First-principles data

We ran DD-r2SCANH with spin-orbit coupling on Ca2NI (P63/mmc) and found that its Eg^dir − Eg (DD-r2SCANH) is 0.22 eV.
We ran DD-r2SCANH with spin-orbit coupling on Cu2AlBSe4 (I-4) and found that its Eg^dir − Eg (DD-r2SCANH) is 0.00 eV.
We ran DD-r2SCANH with spin-orbit coupling on CuBe2GaS4 (I-42m) and found that its Eg^dir − Eg (DD-r2SCANH) is 0.23 eV.
We ran DD-r2SCANH with spin-orbit coupling on LaBN2 (P-1) and found that its Eg^dir − Eg (DD-r2SCANH) is 0.23 eV.
We ran DD-r2SCANH with spin-orbit coupling on Y3ScO6 (R-3) and found that its Eg^dir − Eg (DD-r2SCANH) is 0.00 eV.
When RbLaS2 (R-3m) is calculated with DD-r2SCANH with spin-orbit coupling, the Eg^dir − Eg (DD-r2SCANH) is 0.26 eV.
We ran DD-r2SCANH with spin-orbit coupling on Ag2GaAlS4 (I-4) and found that its Eg^dir − Eg (DD-r2SCANH) is 0.00 eV.
When LaCuOSe (P4/nmm) is calculated with DD-r2SCANH with spin-orbit coupling, the Eg^dir − Eg (DD-r2SCANH) is 0.00 eV.
We ran DD-r2SCANH with spin-orbit coupling on β-Ga2O3 (C2/m) and found that its Eg^dir − Eg (DD-r2SCANH) is 0.00 eV.